HfFeSi in Pnma; r2SCAN meta-GGA; Hf 5d partial density of states at the Fermi level per eV per Hf atom 0.20; Fe 3d partial density of states at the Fermi level per eV per Fe atom 0.34; Si 3p partial density of states at the Fermi level per eV per Si atom 0.046
Ti₆O₂N in P-31m; r2SCAN meta-GGA; occupation n_3d per Ti atom 2.8; DOS-weighted average of E − EF over occupied Ti 3d states -1.71 eV; occupation n_2p per O atom 4.9; DOS-weighted average of E − EF over occupied O 2p states -7.31 eV; occupation n_2p per N atom 4.1; DOS-weighted average of E − EF over occupied N 2p states -5.23 eV